Calculated properties

We ran r²SCAN+D4 on FrLi2Al6Sb3Te6 (P-4m2, tetragonal) and found that its volume is 31.2 Å^3/atom.
When Bi2Mg8Te5 (I-4m2, tetragonal) is calculated with r²SCAN+rVV10, the volume is 32.5 Å^3/atom.